Simulation summary

Task: estimate the vdW-DF3-opt2 result for the neutral point defect V_W in Nb2WCo9 in P4/mmm (48-atom host supercell) (remark: doubtful: the average over energy may be far from the value at the Fermi level itself, and can even change the other way).
Answer: density of states within about 0.4 eV of the Fermi level 1.156 states/eV per atom

Task: estimate the DFT-r2SCAN result for the point defect Ir_Pd in L12 PdCu3 (1/8 substitution).
Answer: density of states within about 0.4 eV of the Fermi level 0.438 states/eV per atom

Task: estimate the DFT-PBEsol result for the point defect Ga_Pb (site 2 of 2) in LiIrPb2O6 in R3 (1/8 substitution).
Answer: density of states within about 0.4 eV of the Fermi level 0.393 states/eV per atom

Q: What does rSCAN give for CaCu5-type lanthanum pentanickel in P6/mmm?
A: The density of states within about 0.4 eV of the Fermi level is 0.883 states/eV per atom, the spin polarisation near the Fermi level is -49.60 % and the largest spin moment on one atom is 0.424 μB.

Q: What does SG4 give for the point defect Ga_In (5-fold site) in CaAg2In2 in Fmmm (1/12 substitution)?
A: The density of states within about 0.4 eV of the Fermi level is 0.446 states/eV per atom.

Task: estimate the vdW-DF2 result for the point defect Br_Se (site 4 of 4) in TaW3Se8 in Imm2 (1/16 substitution).
Answer: density of states within about 0.4 eV of the Fermi level 0.205 states/eV per atom

Q: What does DFT-PBEsol give for NbMo15 in Pm-3m?
A: The density of states within about 0.4 eV of the Fermi level is 0.608 states/eV per atom.

Q: What does DFT (LDA) give for the point defect Cr_Al in aluminium diboride in P6/mmm (doped with 12.5% chromium)?
A: The density of states within about 0.4 eV of the Fermi level is 0.203 states/eV per atom and the spin polarisation near the Fermi level is -1.02 %.

Q: What does HSE12s give for Na substituting for Sb in Cu3SbSe4 in I-42m (1 in 4)?
A: The density of states within about 0.4 eV of the Fermi level is 0.343 states/eV per atom.

Task: estimate the DFT-HSE06 result for a neutral Mg-on-Ag antisite (next to 6 Ag, 2 Al and 6 Mg) in Mg5Ag6Al in C2/m (24-atom cell).
Answer: density of states within about 0.4 eV of the Fermi level 0.239 states/eV per atom

Task: estimate the SG4 result for the point defect Ge_Si (site 1 of 3) in Sr4GaSi3 in Pmm2 (1/12 substitution).
Answer: density of states within about 0.4 eV of the Fermi level 0.443 states/eV per atom

Task: estimate the DFT-PBEsol result for Ta2WGe3Si3 in C2.
Answer: density of states within about 0.4 eV of the Fermi level 0.307 states/eV per atom

Task: estimate the DFT-r2SCAN result for the point defect P_Si (site 2 of 4) in CSi7 in P-4m2 (1/28 substitution).
Answer: density of states within about 0.4 eV of the Fermi level 0.077 states/eV per atom

Q: What does r²SCAN+rVV10 give for Pb substituting for Zr (site 2 of 2) in Zr3SiO in Cmcm (8.33% Pb)?
A: The density of states within about 0.4 eV of the Fermi level is 0.469 states/eV per atom.

Q: What does DFT (LDA) give for the neutral point defect V_Ti in TiNi9Sb2 in P4/mmm (48-atom host supercell) (remark: doubtful: the average over energy may be far from the value at the Fermi level itself, and can even change the other way)?
A: The density of states within about 0.4 eV of the Fermi level is 0.729 states/eV per atom.

Task: estimate the DFT-r2SCAN result for the neutral point defect O_i in Sc2Ir2O7 in Fd-3m (44-atom host supercell).
Answer: density of states within about 0.4 eV of the Fermi level 0.366 states/eV per atom

Q: What does mBEEF give for La substituting for Y in Mg7Y3Ru in P63/mmc (1 in 12)?
A: The density of states within about 0.4 eV of the Fermi level is 0.615 states/eV per atom.

Q: What does rVV10 give for the neutral point defect W_Ta in TaNb2WSe8 in Pmm2 (48-atom host supercell)?
A: The density of states within about 0.4 eV of the Fermi level is 0.562 states/eV per atom.

Task: estimate the DFT-PBEsol result for the point defect Li_V (site 1 of 3) in pentavanadium octasulfide in C2/m (1/10 substitution) (remark: doubtful: the moment doesn't fit the electron count, so bands are partly filled on this k-mesh).
Answer: density of states within about 0.4 eV of the Fermi level 0.655 states/eV per atom, spin polarisation near the Fermi level 6.59 %, net spin moment of the cell 0.880 μB and largest spin moment on one atom 1.371 μB

Q: What does DFT (LDA) give for the point defect P_S (3-fold site) in MgTi4S8 in R-3m (1/32 substitution)?
A: The density of states within about 0.4 eV of the Fermi level is 0.447 states/eV per atom.

Task: estimate the SCAN+rVV10 result for ordered Na0.5Li0.5RaAgAs2 in C222.
Answer: density of states within about 0.4 eV of the Fermi level 0.178 states/eV per atom

Q: What does r²SCAN+rVV10 give for the point defect Li_Al (11-fold site) in δ-Pd2Al3 (1/18 substitution)?
A: The density of states within about 0.4 eV of the Fermi level is 0.260 states/eV per atom.

Task: estimate the rVV10 result for Sn2Pt3S2Se8 in P3m1.
Answer: density of states within about 0.4 eV of the Fermi level 0.218 states/eV per atom

Task: estimate the DFT-r2SCAN result for the neutral point defect Pt_Hf in HfPt2Ag in P4/mmm (32-atom host supercell).
Answer: density of states within about 0.4 eV of the Fermi level 0.305 states/eV per atom